{"formula": "thermal Ru ALD on Ru(10-11) using sequential pulses of (ethylbenzene)(1,3-butadiene)Ru(0), O3 and H2", "case": "doses: 10 Pa for 2 s then 100 Pa for 10 s then 100 Pa for 10 s, with 5 s purges, PhEt: ethylbenzene", "xc": "a mean-field microkinetic model on RPBE//rev-vdW-DF2 (worse than guessing on published processes)", "remark": "this model missed its lab check; the precursor already loosens a ligand as it lands; the model has no sink for the precursor's carbon, so any that stays limits growth; saturation is unsure, as dense layers rebuild the surface; self-limited growth", "net Ru growth per cycle at 100 °C [atoms/nm²]": 1.0, "net Ru growth per cycle at 200 °C [atoms/nm²]": 2.6, "net Ru growth per cycle at 300 °C [atoms/nm²]": 4.6, "net Ru growth per cycle at 400 °C [atoms/nm²]": 2.1}